First-principles data

With HSE06, we obtain for a neutral Ge vacancy in Y2Zn6Ge3 (P31m) (33-atom cell) a density of states within about 0.4 eV of the Fermi level of 0.207 states/eV per atom.
Calculations on Ge at the B position (Ge_B) (site 1 of 2) in YAB (YAl3B4O12) (R32) (1 in every 8 substituted) with MVS yield a net spin moment of the cell of 1.001 μB.